crystal; space group; case; method; remark; result
hydroxylated α-Al₂O₃(0001) (15.3 bridging OH/nm²); -; ordered monolayer of the aminosilane C16H34F3NSi (O-H* + R-SiMe2(NMe2) → O-SiMe2R* + HNMe2, R = 12,12,12-trifluorododecyl), 2.56 molecules/nm², 2 per cell; optB88-vdW on rev-vdW-DF2 geometries; "this kind of calculation missed its lab check; such changes were mostly too negative"; Φ_coated − Φ_uncoated (step in E_vac at zero band bending) 1.76 eV
Al(CH₃)₂Cl* → Al(CH₃)₂* + Cl* on Br-precovered, Al-terminated Al₃Ta(110) (7.2 Br/nm²); -; in-plane cell area 1.4 nm²; r2SCAN+rVV10//rev-vdW-DF2; "the same calculation in rev-vdW-DF2 missed its lab check on clean surfaces' barriers; the layer has a lower arrangement that the search missed; the surface itself rearranges; counts from the reactant's rearranged layer; may include a further rebuilding of the surface; any barrier to entering the layer is left out"; transition-state energy relative to the gas-phase reactant 0.06 eV
α-cristobalite SiO2(101) with 4.9 single silanols per nm²; -; "etch step (*O)SiCl3 + HCl(g) + H2O(g) → *OH + H2O(g) + SiCl4(g) (HCl breaking the last Si-O back bond, with H2O as the proton's relay; once the site has reacted with 2 HCl), 1.63 nm² cell"; r2SCAN+rVV10; -; d(O–H) of the new bond in the product 0.96 Å
amorphous mixed oxide of indium, gallium and zinc in the atomic proportions 4:1:1; -; "O atom (bonded to 1 In, 1 Ga and 1 Zn; to 1 In, 1 Ga and 2 Zn without the defect; 3.91 Å from the defect) at interstitial H (charge +1; as a hydroxyl; nearest metals Ga at 2.3 Å, Ga at 2.6 Å, In at 2.7 Å, Zn at 3.2 Å and In at 3.2 Å)"; LAK on r2SCAN geometries; "such values missed their lab check; a learned potential made the glass"; ¹⁷O quadrupole coupling constant (C_Q) -2.70 MHz
complex formed between HfF₄ and SiCl₃ prior to the gas-phase abstraction yielding HfF₃ and SiCl₃F; -; in the doublet electronic state; ωB97M-V//ωB97X-D3(BJ); "not checked against measurements; strong spin-orbit coupling is left out"; H_rel (298 K, separated reactants as zero) -22.7 kJ mol⁻¹
second transition state of F⁻ attack on the SiGe model cluster Si(GeH₃)(OH)F-GeH₃ in aqueous solution (Si–Ge cleavage pathway); -; "3 further explicit waters, etchant at 1 mol/L, associative path; at this point: Si-Ge breaks"; B3LYP-D4/C-PCM; -; "internuclear distance of the scissile Si–Ge bond to the leaving group 3.278 Å; magnitude of the imaginary vibrational frequency 32 cm-1"
alpha-Ga₂O₃; -; Mgᵢ defect, q = +2, defect density 1×10²⁰ cm⁻³, without phonon-carrier scattering; HSE06 (partly with r2SCAN force constants) + T-matrix and Boltzmann transport; "the same calculation in r2SCAN missed its lab check on dopants that give free carriers; the defect's scattering is probably a little low"; "in-plane (⊥ c) lattice thermal conductivity at 300 K 11.6 W/m-K; lattice contribution to the thermal conductivity in the c direction at 300 K 12.9 W/m-K"
β-Si₃N₄(0001) with surface densities of 6.0 nm⁻² for NH₂ and 6.0 nm⁻² for NH; -; band of the Si-N stretch of NH2 bonded to Si (2 modes per cell) at the reacting site after the step N-H* + SiPh(OMe)3 → N-SiPh(OMe)2* + MeOH, in-plane cell area of 1.5 nm²; r2SCAN+rVV10; "such values missed their lab check in r2SCAN+rVV10; the product may have lower forms"; "harmonic freq. (intensity-weighted avg.) 842 cm-1; harmonic frequency with H replaced by D 799 cm-1"
the reaction Ni(tmeda)Cl2* → Ni(tmeda)Cl* + Cl* on Al/Ni-terminated NiAl(110) precovered with 6.1 Cl per nm²; -; 1.64 nm² cell, tmeda: tetramethylethylenediamine; r2SCAN+rVV10//rev-vdW-DF2; "the same calculation in rev-vdW-DF2 missed its lab check on clean surfaces' barriers; the barrier may be too high, as the path starts above the reactants' lowest state; the layer rearranges into a higher form than its reference, and a lower one may exist; the search may have missed a lower arrangement of the layer; no saddle was found on the path; may be bound too weakly, as this method favours another spin"; "activation energy along the proposed path, from the adsorbed reactant 0.50 eV; change in peak energy of the proposed reaction pathway from the clean surface, both referenced to the gas phase 0.21 eV"
V_O near the SiO₂/GaN interface on the polar faces of GaN; -; 6.1 Å into the amorphous SiO2 from interface 1, the Ga face, (0001), of GaN against SiO2, total charge +1, reaction: Si-H-Si → Si-Si + H on a nearby anion; r2SCAN + harmonic transition-state theory; "one path at one site in one model; more than one step, with one saddle converged; only H's modes are counted; no tunnelling; not checked against measurements"; "hydrogen/deuterium rate ratio of the forward reaction at 125 °C 1.7; hydrogen/deuterium rate ratio of the forward reaction at 400 °C 1.5"
thermal ALD of Mo2N on Mo/N-terminated β-Mo2N(001) from MoH2Cp2, then NH3, then H2; -; doses: 10 Pa for 2 s then 100 Pa for 10 s then 100 Pa for 10 s, with 5 s purges; a mean-field microkinetic model on optB88-vdW//rev-vdW-DF2 (worse than guessing on published processes); "this model missed its lab check; the model lacks some of a nitride's states, so a lack of growth may be false; the precursor already loosens a ligand as it lands; the model has no sink for the precursor's carbon, so any that stays limits growth; saturation is unsure, as dense layers rebuild the surface; self-limited growth, off the film's composition, with solid C favoured"; "net growth per cycle (GPC) of Mo at 400 °C 0.15 atoms/nm²; net growth per cycle (GPC) of N at 400 °C 0.15 atoms/nm²"
a (001) superlattice of perovskite CaTiO3 and CaHfO3; -; 1 and 1 cation planes in turn, stress-free; PBEsol; not checked against measurements; total energy minus the combined energy of 0.5 CaTiO₃ and 0.5 CaHfO₃, each in the perovskite structure 61.0 meV per formula unit
thermally driven atomic layer deposition of RhSi on RhSi(011) (MnP prototype, b < a < c, Si termination) with the Rh(CH₂CHCH₂)₃ half-cycle followed by the SiH₃Cl half-cycle; -; doses: 10 Pa for 2 s then 100 Pa for 10 s, with 5 s purges; a mean-field microkinetic model on optB88-vdW//rev-vdW-DF2 (worse than guessing on published processes); "this model missed its lab check; growth from the precursor alone may be false; the precursor already loosens a ligand as it lands; the model has no sink for the precursor's carbon, so any that stays limits growth; some by-products' volatility is assumed; a dose's limit may be the assumed depth at some temperatures"; lower bound of the atomic layer deposition temperature window, scanned over 50–400 °C 50 °C
ordered Hf₀.₅Zr₀.₅O₂; P2₁; Pd_Hf defect, ordered phase of the alloy; r2SCAN with HSE06 band edges; -; "zero-phonon line for hole capture in charge state -2 2.89 eV; relaxation energy for hole capture in charge state -2 1.16 eV; mean phonon energy ħω for hole capture at q = -2 38 meV; lower bound on the Huang–Rhys factor S for hole capture in charge state -2 30.2; ΔE_b (classical, nonradiative hole capture, q = -2) 0.65 eV; emission linewidth at 300 K for hole capture by the -2 charge state 0.63 eV"
zinc blende Zn₀.₆₇Mg₀.₃₃O with S on 4.17% of the anion sites; -; σ = 0, single SQS configuration, Zn₃₂Mg₁₆O₄₆S₂; r2SCAN; not checked against measurements; relative energy with respect to the wurtzite phase 25.6 meV per formula unit
OH-terminated m-HfO₂(1̄11) (terminal OH: 2.3 nm⁻², bridging OH: 2.3 nm⁻²); -; "O atom (in MoO2; bonded to Mo) of the adsorbed product of the step O-H* + O-MoO2Cl* → (O)2MoO2* + HCl (earlier: MoO2Cl2 binds at O-H and loses Cl as HCl), adsorption density 0.76 nm⁻²"; HSE06 ΔSCF on r2SCAN+rVV10 geometries; "not checked against measurements; the product may have lower forms"; O 1s binding energy shift relative to O bonded to Mo in gas-phase MoO₂Cl₂ -3.07 eV
clean (100)-oriented MgO surface; -; Al atom (bonded to 3 C, and to O of the surface) of intact adsorbed AlEt3, adsorption density 0.71 nm⁻²; r2SCAN ΔSCF on r2SCAN+rVV10 geometries; not checked against measurements; "ΔBE(Al 2p3/2) relative to Al bound to 3 C in TEAl vapor -2.30 eV; initial-state part of the Al 2p3/2 shift (relative to Al bonded to 3 C in gaseous AlEt3) -1.18 eV; final-state (screening) part of the Al 2p3/2 shift (relative to Al bonded to 3 C in gaseous AlEt3) -1.12 eV"
Al(CH₃)₂Cl* → Al(CH₃)₂* + Cl* on Al-precovered Al/Ir-terminated IrAl(110) (3.9 Al/nm²); -; in-plane cell area 1.02 nm²; harmonic transition-state theory on optB88-vdW//rev-vdW-DF2; "the same calculation in rev-vdW-DF2 missed its lab check on clean surfaces' barriers; may be too fast, as any rise to the separated fragments isn't counted"; log10 γ at 300 °C, γ = reaction probability per gas-surface collision 0.0
slab model of the orthorhombic Pca21 ZrO₂ (010) surface (free-standing, 6 cation layers); -; c is the polar axis, O adatoms bound as peroxide, 1 per 27 Å² on each surface; r2SCAN on r2SCAN+rVV10 geometries; "not checked against measurements; the bare film is only metastable"; surface peroxide formation energy E_f per extra O atom (bare slab reference, O₂ reservoir, negative if favorable) 0.092 eV
H₃PO₄-facilitated water attack on cluster-modeled SiO₂ (Si(OSiH₃)₂(OH)-OH) with Si-O bond rupture in an aqueous medium; -; 3 additional explicit water molecules, 1 M etchant, associative mechanism; LC-ωPBE-D3(BJ)/SMD//B3LYP-D4; "this method missed its lab check; the change with temperature is unreliable"; "log₁₀(k_TST/s⁻¹) per bond (80 °C, [etchant] = 1 M) 0.1; log₁₀(k_TST/s⁻¹) per bond (160 °C, [etchant] = 1 M) 0.4"
aqueous conversion of [Y(SO4)(OH)(H2O)6] (dodecahedral, singlet, ligand bound by 1 sulfuryl O) to [Y(SO4)(OH)(H2O)5] (pentagonal bipyramidal, singlet, ligand bound by 1 sulfuryl O); -; "balanced by liquid water; ligand, in any protonation state: sulfate"; PBE0-D3(BJ)/SMD//B3LYP-D4 with no outer waters; not checked against measurements; change in standard Gibbs free energy at 25 °C 10.2 kJ mol⁻¹
cleavage of the Al–N bond by HF in water for the Al(OH)₂(H₂O)-NH₂ cluster model of AlN; -; 3 extra explicit H2O, [etchant] = 1 M, incoming ligand coordinates to the metal first; ωB97M-V/SMD//B3LYP-D4; "this method missed its lab check; the change with temperature is unreliable; the metal has fewer neighbors than in many solids, so may react far more easily than its film; the metal may hold too few waters; ωB97M-V's barriers on metals are below measured ones"; "Δ‡G at 80 °C (greatest increase from the reactants or any preceding local minimum) 35.3 kJ mol⁻¹; log₁₀(k_TST/s⁻¹) per bond (80 °C, [etchant] = 1 M) 7.6"
HF-induced Si–Si bond scission in the silicon model cluster SiH₂(SiH₃)–SiH₃ in the aqueous phase; -; 2 additional explicit water molecules, 1 M etchant, associative mechanism; ωB97M-V/SMD//B3LYP-D4; this method missed its lab check; "electronic energy of the reactant complex relative to the isolated reactants -15.8 kJ mol⁻¹; electronic energy of the first transition structure (Si–F formation accompanied by 2 H transfers) measured from the reactants at infinite separation 60.5 kJ mol⁻¹; ΔE_el(separated reactants → intermediate adduct) 60.4 kJ mol⁻¹; TS2 electronic energy relative to the reactant asymptote, Si-Si cleavage with H transfer 69.0 kJ mol⁻¹; ΔE_elec of the product complex vs. separated reactants -97.0 kJ mol⁻¹"
reaction Ni(iPr-amd)2* → Ni(iPr-amd)* + iPr-amd* on Ni/Si-terminated NiSi(111) precovered with 2.6 H per nm²; -; 1.54 nm² cell, iPr-amd: N,N'-diisopropylacetamidinate; r2SCAN+rVV10//rev-vdW-DF2; "the same calculation in rev-vdW-DF2 missed its lab check on clean surfaces' barriers; the layer rearranges into a higher form than its reference, and a lower one may exist"; activation energy from the adsorbed reactant 0.12 eV